Simulation summary

- a-In-Zn-O (cation ratio In:Zn = 1:2), O atom (bonded to 1 In and 3 Zn at 1.99 to 2.19 Å), quenched, defect-free, sample ID 7: r2SCAN with semicore states (remark: such values missed their lab check; a learned potential made the glass) quadrupole coupling C_Q of ¹⁷O 1.51 MHz
- gaseous Al(allyl)3, name: tris(allyl)aluminium: G0W0@ωB97X-D3(BJ)//ωB97X-D3(BJ) (remark: not checked against measurements) binding energy of occupied level 2 (counted from the highest, with levels of like energy grouped) 8.8 eV, binding energy of occupied level 3 (counted from the highest, with levels of like energy grouped) 9.2 eV, binding energy of occupied level 4 (counted from the highest, with levels of like energy grouped) 11.2 eV, binding energy of occupied level 5 (counted from the highest, with levels of like energy grouped) 12.4 eV, binding energy of occupied level 6 (counted from the highest, with levels of like energy grouped) 13.0 eV, binding energy of occupied level 7 (counted from the highest, with levels of like energy grouped) 13.4 eV
- a-In-Ga-O (cation ratio In:Ga = 1:5), Ga atom (with a share of the trapped electrons; neighbours O at 1.81, 1.89 and 1.91 Å; nearest metal In at 2.48 Å; 2.23 Å from the defect) at an O vacancy holding one H (charge -1; as H on metal; the missing O was bonded to 1 In and 2 Ga; nearest metals In at 1.8 Å, Ga at 2.0 Å, Ga at 2.2 Å, Ga at 3.3 Å and Ga at 3.5 Å): LAK ΔSCF on r2SCAN geometries (remark: not checked against measurements; a learned potential made the glass; metals trap two of the electrons, and in HSE06 such forms are almost never as stable as charge +1; without the cell's charged background, about 0.2 eV higher per unit of positive charge) core-level Ga 2p binding-energy shift (relative to its element's mean in the defect-free film) -0.61 eV
- α-cristobalite SiO2(101) with 4.9 single silanols per nm², C atom (in C4H10GaO3; bonded to 2 H, C and Ga) of the adsorbed product of the step O-GaEt2* + O3 → O-GaEt(OOOEt)* (earlier: GaEt3 binds at O-H and loses Et as C2H6), coverage 0.61 per nm²: PBEsol ΔSCF on r2SCAN+rVV10 geometries (remark: not checked against measurements; the product may have lower forms) core-level C 1s binding-energy shift (relative to C bonded to 2 H, C and Ga in gaseous GaEt3) 0.31 eV
- amorphous-phase Ta3N5, one He atom, solute at rest in its lowest-energy site in one amorphous cell, centred 2.53 Å from the nearest atom of the solute-free host, minimum solute–host separation r(He–N) = 2.57 Å: r2SCAN+rVV10 (remark: a learned potential made the glass) Bader charge of He -0.04 e, largest displacement of an atom of the glass 0.07 Å, strain energy of the glass 0.01 eV
- isolated Cu adatom on Al(111) with 25% Si in the top layer: transition-state theory on RPBE with r2SCAN+rVV10's prefactor (remark: not checked against measurements; the adatom is metastable, as it's lower once it enters or rearranges the surface; it's partly embedded in the top layer; the added element's arrangement is assumed; the prefactor is assumed, and may be tenfold off; only a scale, as the barrier is under 3 kT) rate per path of exchange with a surface atom (100 °C) 2.8e+11 s⁻¹, rate per path of exchange with a surface atom (250 °C) 6.1e+11 s⁻¹, rate per path of exchange with a surface atom (400 °C) 9.5e+11 s⁻¹
- gallium oxide Ga2O3 (C2/m), (100) cleavage with H occupying interstitial sites on the fracture plane, β-Ga2O3-type, lattice b < c < a, β = 104°, H at 11.29/nm² or 2 per primitive surface cell, charge-neutral, 1.83 Å gap at the cut, O-terminated top and bottom: r²SCAN (remark: the guests' form in the crystal is probably only metastable) traction (at a rigid opening of 0.25 Å) 9.00 GPa, traction (at a rigid opening of 0.4 Å) 9.87 GPa, traction (at a rigid opening of 0.45 Å) 9.94 GPa, traction (at a rigid opening of 0.65 Å) 8.43 GPa, traction (at a rigid opening of 0.9 Å) 6.59 GPa, traction (at a rigid opening of 1.4 Å) 3.55 GPa
- the reaction MoBr4* + SiI3* → MoBr3* + SiBrI3* on Mo/Si-terminated tetragonal MoSi2(110): harmonic transition-state theory on optB88-vdW//rev-vdW-DF2 (remark: the same calculation in rev-vdW-DF2 missed its lab check on barriers) log10 of the forward rate constant in s⁻¹ (200 °C, per site at unit coverages) 1.9, log10 of the forward rate constant in s⁻¹ (300 °C, per site at unit coverages) 3.8, log10 of the forward rate constant in s⁻¹ (400 °C, per site at unit coverages) 5.2, log10 of the backward rate constant in s⁻¹ (300 °C, per site at unit coverages) 11.8
- dangling bond of N3≡Ga• type near the SiO2 interface with both polar faces of Al0.25Ga0.75N, 0.6 Å into the Al0.25Ga0.75N from interface 1, the metal face, (0001), of Al0.25Ga0.75N against SiO2, total charge 0, reaction: among the atoms of Ga• + HCl, a step that breaks Ga-Cl, Ga-H, Ga-O and Cl-H and forms Al-Cl and O-H: r2SCAN+rVV10 + transition-state theory with a kT/h prefactor (remark: one path at one site in one model; a more direct path may be much lower; may include a change elsewhere in the stack; not checked against measurements) log10 of the zero-point-corrected reverse rate per second (at 125 °C) 2.7, log10 of the zero-point-corrected reverse rate per second (at 400 °C) 7.1
- tetragonal GeO2, zinc replacing germanium (Zn_Ge), charge -1, spin 1/2, about D2h symmetry, nucleus: Zn with 6 O at 1.95 to 2.02 Å, part of the defect and with the most spin: DD-PBE0 on HSE06 geometries quadrupole coupling eQVzz/h of ⁶⁷Zn -41.5 MHz, net spin on the atom (in its Voronoi cell) 0.190 electrons
- Ge(100)-(2×1), with one OH and one H on each dimer, and every OH on the same side of the row, band of the N-C stretch of CH2 bonded to C and N (mixed with the C-C stretch of CH3 bonded to C; rock of CH3 bonded to C; 2 modes per cell) at the reacting site after the step O-H* + Hf(NEtMe)4 → O-Hf(NEtMe)3* + HNEtMe, 1.3 nm² cell: r2SCAN+rVV10 (remark: the product may have lower forms) harmonic wavenumber of the band's lowest mode 888 cm-1, harmonic wavenumber of the band's highest mode 893 cm-1
- initially clean TiN(100) after adsorption of 1.4 I atoms per nm², reaction I(g) → I(surface), 0.71 nm² surface cell: RPBE//r2SCAN+rVV10 (remark: not checked against measurements) mean reaction energy (from zero up to this coverage) -2.48 eV
- saddle point for the gas-phase NbI5 + BCl3 → NbClI4 + BCl2I ligand-exchange reaction, step 1 of the 2-step singlet mechanism: ωB97X-D3(BJ) B-I distance (bond that the reaction forms) 2.69 Å, B-I Mayer bond order (bond that the reaction forms) 0.36
- amorphous InGaZnO4 with 6.9 OH/nm², band of the O-H stretch of OH bonded to Ga (one mode per cell) at the reacting site before the step O-AlCl2* + H2O → O-AlCl(OH)* + HCl (earlier: AlCl3 monomer binds at O-H and loses Cl as HCl), cell area 1.2 nm²: r2SCAN+rVV10 (remark: not checked against measurements; one small patch, and a learned potential made the glass) infrared intensity (per cell, field normal to the surface) 9.1 km/mol
- a-Ga-Zn-O (cation ratio Ga:Zn = 1:2), Zn atom (bonded to 4 O; 1.68 Å from the defect) at an O vacancy (charge 0; the missing O was bonded to 4 Zn; nearest metals Zn at 1.7 Å, Zn at 1.8 Å, Zn at 2.0 Å, Zn at 3.1 Å and Zn at 3.3 Å): LAK on r2SCAN geometries (remark: such values missed their lab check; a learned potential made the glass) quadrupole coupling C_Q of ⁶⁷Zn -18.3 MHz
- amorphous Ga-Zn oxide (Ga:Zn = 1:5), Ga atom (bonded to 4 O; 3.88 Å from the defect) at an O vacancy holding one H (charge -1; as H on metal; the missing O was bonded to 4 Zn; nearest metals Zn at 1.6 Å, Zn at 1.7 Å, Zn at 1.7 Å, Zn at 2.2 Å and Zn at 3.5 Å): r²SCAN (remark: not checked against measurements; a learned potential made the glass; metals trap two of the electrons, and in HSE06 such forms are almost never as stable as charge +1; without the cell's charged background, about 0.2 eV higher per unit of positive charge; with the core hole its sign may differ) initial-state Ga 1s binding-energy shift (relative to its element's mean in the defect-free film) 0.11 eV, initial-state Ga 1s binding-energy shift (relative to the same atom without the defect) -0.02 eV
- an extra B atom in amorphous TiSi, in one cell, at the highest saddle of the easiest endless path, with nearby atoms Si 1.93, Si 2.01, Ti 2.27, Ti 2.38, Ti 2.42, Ti 2.58, Ti 2.85 Å away: r²SCAN (remark: a learned potential made the glass) Bader charge of B -1.84 e, rough partial volume of B 6.4 Å³, largest displacement of a host atom (one of Si) 0.94 Å
- pristine (001) facet of m-HfO2, Ru atom (bonded to 10 C) of intact adsorbed RuCp2, adsorbed at an areal density of 0.95/nm²: r2SCAN on r2SCAN+rVV10 geometries (remark: the surface is metastable, as it has a lower form; a bond of the surface opens) Bader charge of Ru (ground state) 0.62 e, Bader charge of Ru (with the core hole, counting its charge) 0.38 e, adsorbate's gain of Bader electrons with the core hole (which overstates the charge transfer) 0.12
- Ru(CO)4* → Ru(CO)3* + CO* on NH/Ru(0001) (NH precoverage = 7.9 nm⁻²), surface cell area 1.02 nm²: r2SCAN+rVV10//rev-vdW-DF2 (remark: the same calculation in rev-vdW-DF2 missed its lab check on clean surfaces' barriers; the layer rearranges into a higher form than its reference, and a lower one may exist; the clean surface's value is doubtful) energy of the transition state less that on the clean surface, both relative to the gas 0.54 eV
- Si etch reaction in which OH⁻(aq) accompanied by N(CH3)4⁺(aq) cleaves the Si-Si bond of the model cluster SiH(OH)2-SiH3, explicit solvation by 3 extra waters, 1 molar etchant in preassociated form, associative channel: LC-ωPBE-D3(BJ)/SMD//B3LYP-D4 (remark: this method missed its lab check; rough, as its top isn't a saddle) Gibbs energy barrier at 25 °C (largest rise from the reactants or any minimum reached first) 53.1 kJ/mol, log10 of the Eyring rate per bond in s⁻¹ (25 °C, 1 mol/L of preassociated etchant) 3.5
- β-Si3N4(0001) slab capped with 6.0 NH2/nm² and 6.0 NH/nm², etch step (*N)SiF3 + FNO(g) → *N(NO) + SiF4(g) (FNO breaking the last Si-N back bond; once the site has reacted with 2 HF), 1.50 nm² surface cell: RPBE//r2SCAN+rVV10 (remark: not checked against measurements) adsorption energy before reaction (negative if bound) -0.08 eV, reaction energy (from the separated reactants to the separated products) -1.37 eV, reaction energy (from the separated reactants to the separated products, at the best site found) -1.44 eV, reaction energy (from the separated reactants to the adsorbed products, before desorption) -1.07 eV, desorption energy of the gaseous product -0.30 eV
- Si on Hf's site near the interface of HfO2/SiO2 on Si(001), 4.5 Å into the amorphous HfO2 from interface 3, the second interface of SiO2 with HfO2, at a site bonded to 7 O: r²SCAN (remark: one site in one model; shallow levels aren't counted; includes a wider rearrangement of the stack) stable charge across the gap of Si 0.00 e
- Pca2₁ HfO2 with 6.25% Y on cation sites, compensated by vacancies on 1.56% of O sites, -2% biaxial strain relative to the polar phase's (001) plane, lowest-energy orientation for this phase, one Hf30Y2O63 SQS cell: r²SCAN (remark: not checked against measurements) theoretical band gap (counting any defect levels) 3.94 eV
- monoclinic ZrO2 (P2_1/c), nitrogen replacing oxygen (N_O), 4-fold Zr-coordinated O site, mean distance 2.21 Å, total magnetic moment 1 μB for q = 0 and 0 μB for q = -1, metastable configuration for q = 0: HSE (remark: one charge is never the lowest (negative U); the host also self-traps holes; such energies were too low in their lab check) vertical emission energy if radiative (hole capture at charge -1) 0.36 eV, vertical photoionization energy (hole release from charge 0) 2.68 eV